DFT results

cotunnite-type BaCl2, (001)-oriented surface, t_film = 4.7 Å by r²SCAN -> surface energy 0.21 J/m²
SrPb (space group Cmcm), (010)-oriented surface, t_film = 18.6 Å by r²SCAN (remark: doubtful: it includes the strain energy of another functional's geometry) -> surface energy 0.36 J/m²
pseudobrookite MgTi2O5, (001)-oriented surface, t_film = 10.1 Å by rigid-ion Morse (force field) -> surface energy 1.41 J/m²
Ni3Sn (space group P63/mmc), (0001)-oriented surface, t_film = 6.3 Å by LDA (remark: doubtful: it includes the strain energy of another functional's geometry) -> surface energy 2.09 J/m²
Zn2SeS (space group P3m1), (11-20) surface, 3.9 Å film by r²SCAN -> surface energy 0.35 J/m²
alpha-Pt2Si, (100)-oriented surface, t_film = 5.9 Å by MACE-MPA-0 (machine-learned potential) (remark: doubtful) -> surface energy 1.42 J/m²
2H-ZnS, (11-20)-oriented surface, t_film = 3.8 Å by PBE+D3(BJ) (remark: doubtful: it includes the strain energy of another functional's geometry) -> surface energy 0.62 J/m²
Zr2AlN (space group P63/mmc), (10-10) surface, 11.3 Å film by r²SCAN (remark: doubtful: it includes the strain energy of another functional's geometry) -> surface energy 2.32 J/m²
RhCoAl2 (space group P4/mmm), (110)-oriented surface, t_film = 4.2 Å by GGA-PBE -> surface energy 2.06 J/m²
MoC (space group P63/mmc), (10-10)-oriented surface, t_film = 7.5 Å by GGA-PBEsol -> surface energy 2.51 J/m²
HfTiO4 (space group P21/m), (010)-oriented surface, t_film = 5.5 Å by LDA+U (remark: doubtful: it includes the strain energy of another functional's geometry) -> surface energy 1.46 J/m²
NbNi2In (space group P4/mmm), (110)-oriented surface, t_film = 8.9 Å by GGA-PBEsol -> surface energy 1.44 J/m²
MgCd2Te3 (space group P3m1), (11-20)-oriented surface, t_film = 4.6 Å by PBE+D3(BJ) (remark: doubtful: it includes the strain energy of another functional's geometry) -> surface energy 0.41 J/m²
NbTaC2 (space group P4/mmm), (110)-oriented surface, t_film = 11.1 Å by MACE-MPA-0 (machine-learned potential) -> surface energy 1.72 J/m²
RuNiAl2 (space group P4/mmm), (110)-oriented surface, t_film = 6.3 Å by GGA-PBEsol -> surface energy 2.19 J/m²
AgCuO (space group P4322), (100) surface, 8.8 Å film by optB88-vdW -> surface energy 0.98 J/m²